Simulation summary

Within r2SCAN meta-GGA, orthorhombic Al₃Si₂Sr₃ (space group Cmcm) is found to have an E_f of -0.40 eV atom⁻¹.

Within r2SCAN meta-GGA, tetragonal Cu₂Si₂Th (space group I4/mmm) is found to have an E_f of -0.60 eV atom⁻¹.

Within r2SCAN meta-GGA, Ti2Co3Sn2 (space group R3m) is found to have an E_f of -0.35 eV atom⁻¹.

Within r2SCANh, tetragonal Ge₃Ru₂ (space group P-4c2) is found to have an E_f of -0.40 eV atom⁻¹.